First-principles data

* Ta6W5Co (Immm): PET-OMat-S (machine-learned potential) elastic-constant Debye temperature T<sub>D</sub> 285.7 K
* hcp Fe, substitutional Cr, 1 of 36 replaced: v2-sregTM (remark: doubtful: the cells may be in different spin or electronic states, so their differences needn't come from the stated change) net spin magnetisation per cell 0.802 μB